Compound	Case	Method	Remark	Result
Ge–H bond rupture by H2O attack on the Ge model cluster GeH(GeH$_3$)$_2$–H in liquid water	no further explicit waters, etchant at 1 mol/L, direct path with no adduct	ωB97M-V/SMD//B3LYP-D4	this method missed its lab check; the change with temperature is unreliable; ωB97M-V's barriers for Ge and SiGe are far above those from measured etch rates	Gibbs energy of activation at 80 °C taken as the largest increase from the reactants or any preceding minimum 217.4 kJ/mol; log10 of the pseudo-first-order Eyring rate constant per bond in s⁻¹ at 80 °C in pure water -19.3; Gibbs energy of activation at 160 °C taken as the largest increase from the reactants or any preceding minimum 224.5 kJ/mol; log10 of the pseudo-first-order Eyring rate constant per bond in s⁻¹ at 160 °C in pure water -14.1
aqueous In-P scission with HF$_2$⁻ as the etching species (In(OH)$_2$(H$_2$O)-PH$_2$ cluster for InP)	3 additional explicit waters, etchant concentration 1 mol/L, via initial coordination of the entering group to the metal	ωB97M-V/SMD//B3LYP-D4	this method missed its lab check; the change with temperature is unreliable; the metal has fewer neighbors than in many solids, so may react far more easily than its film; the metal may hold too few waters; ωB97M-V's barriers on metals are below measured ones	ΔG‡ at 80 °C (maximum rise in G from the reactants or any prior on- or off-path minimum) 79.7 kJ/mol; decadic logarithm of the Eyring–Polanyi rate per bond in s⁻¹ at 80 °C with etchant at 1 mol dm⁻³ 1.1